Calculations on Ga3AlB3N7 in R3m (at 4 gigapascals) with r2SCAN yield a lowest zone-center optical phonon frequency (negative if imaginary) of 83.28 cm^-1.

Calculations on Zn2GaAl2 in I4/mmm with r2SCAN+SOC yield a volume per atom of 17.6 Å^3/atom.

With PET-OMAD-S (machine-learned potential), we obtain for Zr5Mo2 in I4/mmm an elastic constant C44 of 19.64 GPa, a Poisson's ratio ν_H in the Hill approximation of 0.404, a speed of sound (longitudinal, polycrystalline) of 4.032 km s⁻¹, a v_t (polycrystal) of 1.618 km s⁻¹ and a Debye temperature from elastic wave velocities of 201.8 K.

Calculations on Rb4HFBr2 in P2/m with r2SCAN yield a theoretical E_gap of 4.17 eV.

With r2SCAN, we obtain for AgSO4 in P-1 (+1.5% biaxial strain in the (010) plane) a lowest zone-center optical phonon frequency (negative if imaginary) of 64.27 cm^-1.

With BEEF-vdW, we obtain for NbCu in P4/mmm a volume per atom of 15.2 Å^3/atom.

With PBEsol, we obtain for RuRh2Zn in I-4m2 (remark: without LO-TO splitting) a highest phonon wavenumber at q = 0 (without LO–TO splitting) of 257 cm^-1.

Calculations on HfPt2Au in P4/mmm with GAM yield an electronic DOS in a window of about ±0.2 eV centered on the Fermi energy of 0.947 states/eV per atom and an average Fermi velocity of 2.387 10⁵ m/s.

With HISS+SOC, we obtain for PtZn in P4/nmm a theoretical E_gap of 0.00 eV.

With PET-MAD-S 1.6 (machine-learned potential), we obtain for KTlH2Cl4 in I422 a B_0 of 18 GPa.

With PBEsol, we obtain for Pt2PdGa in Fmmm a v_t (polycrystal) of 1.968 km s⁻¹ and a Debye temperature from elastic wave velocities of 270.2 K.

Calculations on HfZrGe2O8 in I-4m2 (+3% (100) biaxial strain, out-of-plane dimension fixed) with r2SCAN yield an average distance from each atom to its closest neighbor of 1.831 Å, a shortest bond length from Zr to its first coordination sphere of 2.136 Å and a distance from zirconium to the furthest atom in its first coordination sphere of 2.388 Å.

With PBEsol, we obtain for SrCaLa2Cu in P4/mmm an electronic DOS in a window of about ±0.2 eV centered on the Fermi energy of 1.658 states/eV per atom, a Voigt–Reuss–Hill shear modulus of 11.17 GPa, a modulus of elasticity (Hill average) of 29.67 GPa, an elastic constant C11 of 47.50 GPa, an elastic constant C12 of 29.54 GPa and an elastic constant C13 of 14.42 GPa.

Calculations on AgZnAsO4 in I-4 with r2SCAN (remark: doubtful) yield a m_h* (harmonic average over directions) of 2.166 m_e.

With rVV10, we obtain for SrCu2Sn2 in C2/m (remark: doubtful: it includes the strain energy of another functional's geometry) a formation energy per atom of -0.33 eV/atom.

Calculations on MnOsAl in P4/nmm (-1% uniaxial strain along [100]) with PBEsol+SOC yield a theoretical E_gap of 0.00 eV.

With r2SCAN, we obtain for MnTe in I-4m2 a largest atomic spin magnetic moment of 4.475 μB. Measurements on MnTe (NiAs type, P63/mmc) find an ordered moment of 5 μB (for Mn).

With GAM, we obtain for YSc2Rh3Ni6 in C2/m a theoretical E_gap of 0.00 eV.

Calculations on Ag3Sb in Pmmn (+1.5% equibiaxial strain in (010)) with PET-OMat-S (machine-learned potential) yield a strain energy E_s of 2.196 meV atom⁻¹ and an average in-plane stress (tensile positive) of 1.230 GPa.

With PBEsol, we obtain for MoIr3 in P63/mmc (+1.2% biaxial strain in the (11-20) plane) (remark: without LO-TO splitting) a highest phonon wavenumber at q = 0 (without LO–TO splitting) of 212 cm^-1.

Calculations on ZnGeSe3 in R-3 with MACE-MPA-0 (machine-learned potential) yield a Voigt–Reuss–Hill shear modulus of 9.08 GPa, a modulus of elasticity (Hill average) of 24.52 GPa, an elastic constant C11 of 90.40 GPa, an elastic constant C12 of 49.02 GPa, an elastic constant C13 of 8.47 GPa and an elastic constant C33 of 19.42 GPa.

With TM, we obtain for BeNaAgSiSe4 in I-4 (uniaxial [110] strain of -2.4%, laterally clamped) a strain energy E_s of 3.187 meV atom⁻¹ and a uniaxial tensile stress (negative in compression) of -1.072 GPa.

With PBEsol, we obtain for In2Al2P3As in R3m ([0001] axis strained uniaxially by +2%) a lowest zone-center optical phonon frequency (negative if imaginary) of 41.78 cm^-1.

With PBEsol, we obtain for In2Ga4PAs5 in P3m1 a lowest zone-center optical phonon frequency (negative if imaginary) of 33.33 cm^-1.